DFT results

Crystal  Space group  Functional  Computed largest spacing between adjacent energy levels near the Fermi level [eV]  Computed gap between the highest occupied and lowest unoccupied levels [eV]
In7AlP8  Fmm2  PBEsol+D3(BJ)  0.774  0.774